r²SCAN+SOC gives AgGe3La2Zn4 (No. 21) a near-Fermi-level density of states (DOS, window half-width ≈ 0.4 eV) of 0.260 states/eV per atom. GGA-PBEsol gives a Ta dopant on a Ti site (Ta_Ti) in BiMoTi2 (No. 123) (1/16 substitution) a near-Fermi-level density of states (DOS, window half-width ≈ 0.4 eV) of 0.767 states/eV per atom. GGA-PBEsol gives Ba substituting for Sr in SrRhAs (P63/mmc) (1 in 8) a near-Fermi-level density of states (DOS, window half-width ≈ 0.4 eV) of 0.769 states/eV per atom. optB88-vdW predicts that a Sr dopant on a Ti site (Sr_Ti) (site 2 of 2) in D024 Pt3Ti (No. 194) (1/12 substitution) has a near-Fermi-level density of states (DOS, window half-width ≈ 0.4 eV) of 0.494 states/eV per atom. GGA-PBEsol predicts that Sc4P3S (Cmmm) has a near-Fermi-level density of states (DOS, window half-width ≈ 0.4 eV) of 0.235 states/eV per atom, a Voigt–Reuss–Hill shear modulus of 72.45 GPa, a VRH Young's modulus of 176.9 GPa, a maximum phonon frequency at Γ (simulation cell) of 349.8 1/cm, a ν (Hill average) of 0.221 and a longitudinal sound speed in the polycrystalline material of 7.555 km/s. GGA-PBEsol gives neutral Mn on the Au site (Mn_Au) (site 1 of 3) in Au3Mn (No. 69) (32 atoms/cell) a near-Fermi-level density of states (DOS, window half-width ≈ 0.4 eV) of 0.446 states/eV per atom, a spin polarization ratio near the Fermi energy of -4.31 %, a cell spin magnetic moment of 3.834 Bohr magnetons and a highest spin moment of any atom of 4.175 Bohr magnetons. r²SCAN+rVV10+SOC gives C15Hf2Nb16 (No. 1) (closely spaced dopants) a near-Fermi-level density of states (DOS, window half-width ≈ 0.4 eV) of 0.302 states/eV per atom. GGA-PBEsol predicts that CeFTe (No. 129) has a near-Fermi-level density of states (DOS, window half-width ≈ 0.4 eV) of 2.387 states/eV per atom, a spin polarization ratio near the Fermi energy of 88.01 % and a highest spin moment of any atom of 0.949 Bohr magnetons.